DFT results

Q: What does PBEsol on r2SCAN geometries give for one impact of a neutral 50 eV Ar atom on bare Si(100) p(2x2) slab with tilted dimers (incident along the normal, on a line that passes 1.79 Å from Si at the top and 0.84 Å from Si 1.4 Å below the top, slab at 0 K, at the moment of the greatest force on the projectile) (remark: not checked against measurements; one trajectory, not a mean)?
A: The system potential energy measured from that of the unperturbed target and the free projectile is 14.68 eV.

Task: estimate the PBEsol on r2SCAN geometries result for one impact of a neutral 25 eV Ar atom on amorphous SiO2 with a free OH surface concentration of 1.4 × 10¹⁴ cm⁻² (incident along the normal, on a line that passes 1.52 Å from O 3.6 Å below the top and 1.12 Å from O 6.3 Å below the top, slab at 0 K, at the moment of the greatest force on the projectile) (remark: not checked against measurements; one trajectory, not a mean; a learned potential made the glass).
Answer: system potential energy measured from that of the unperturbed target and the free projectile 14.29 eV

Q: What does PBEsol on r2SCAN geometries give for one impact of a neutral 6.8 eV Xe atom on bare Pt(111) (incident at 45° from the normal, on a line that passes 1.40 Å from Pt at the top and 1.12 Å from Pt at the top, slab at 0 K, at the moment of the greatest force on the projectile) (remark: not checked against measurements; one trajectory, not a mean)?
A: The system potential energy measured from that of the unperturbed target and the free projectile is 2.10 eV.

Task: estimate the PBEsol on r2SCAN geometries result for one impact of a neutral 15 eV Ar atom on W(110) without adsorbates (incident along the normal, aimed at a point 0.1 Å from the middle of the widest gap between the top atoms, on a line that passes 1.57 Å from W at the top and 1.73 Å from W at the top, slab at 0 K, at the moment of the greatest force on the projectile) (remark: not checked against measurements; one trajectory, not a mean).
Answer: system potential energy measured from that of the unperturbed target and the free projectile 11.15 eV

Q: What does r2SCAN+rVV10 on r2SCAN geometries give for one impact of a neutral 35 eV Ar atom on clean monoclinic HfO2(-111) surface (incident along the normal, aimed at a point 0.1 Å from the highest Hf atom, on a line that passes 1.69 Å from O at the top and 0.10 Å from Hf 0.9 Å below the top, slab at 0 K, at the moment of the greatest force on the projectile) (remark: not checked against measurements; one trajectory, not a mean)?
A: The system potential energy measured from that of the unperturbed target and the free projectile is 28.57 eV.

Q: What does RPBE on r2SCAN geometries give for one impact of a neutral 50 eV Ar atom on rearranged form of amorphous Si3N4 with F and NH (incident along the normal, on a line that passes 1.77 Å from H 0.7 Å above the top and 1.30 Å from N at the top, slab at 0 K, at the moment of the greatest force on the projectile) (remark: not checked against measurements; one trajectory, not a mean; a learned potential made the glass)?
A: The system potential energy measured from that of the unperturbed target and the free projectile is 22.63 eV.

Q: What does r2SCAN+rVV10 on r2SCAN geometries give for one impact of a neutral 5 eV H atom on two-dimensional MoS2 monolayer (incident along the normal, aimed at a point 0.1 Å from the highest Mo atom, on a line that passes 1.77 Å from S at the top and 1.80 Å from S at the top, slab at 0 K, at the moment of the greatest force on the projectile) (remark: not checked against measurements; one trajectory, not a mean)?
A: The system potential energy measured from that of the unperturbed target and the free projectile is 4.90 eV.

Q: What does RPBE on r2SCAN geometries give for one impact of a neutral 5 eV H atom on Ru(0001) without adsorbates (incident along the normal, aimed at a point 0.1 Å from the highest Ru atom, on a line that passes 0.10 Å from Ru at the top and 1.48 Å from Ru 2.0 Å below the top, slab at 0 K, at the moment of the greatest force on the projectile) (remark: not checked against measurements; one trajectory, not a mean; leaves out the loss to the electrons, which may be larger)?
A: The system potential energy measured from that of the unperturbed target and the free projectile is 5.27 eV.

Task: estimate the r2SCAN+rVV10 on r2SCAN geometries result for one impact of a neutral 30 eV Ar atom on graphite(0001) (incident along the normal, on a line that passes 0.70 Å from C at the top and 0.72 Å from C at the top, slab at 0 K, at the moment of the greatest force on the projectile) (remark: not checked against measurements; one trajectory, not a mean).
Answer: system potential energy measured from that of the unperturbed target and the free projectile 15.17 eV